DFT results

AlBN2 in R3m, -0.8% uniaxial strain along [0001] by r2SCAN meta-GGA → mean strain normal to the load axis 0.131 %
RuAlCl6 in R-3m, -1% uniaxial strain along [0001] by r2SCAN+rVV10 (remark: not the ground state) → mean strain normal to the load axis 0.268 %
selenium disulphide in C2, uniaxially strained by +1.5% along [010] by r2SCAN+D3(BJ) → mean strain normal to the load axis -0.519 %
Zn2Sr3Ba in P4mm, uniaxially strained by +1% along [001] by r2SCAN meta-GGA → mean strain normal to the load axis -0.163 %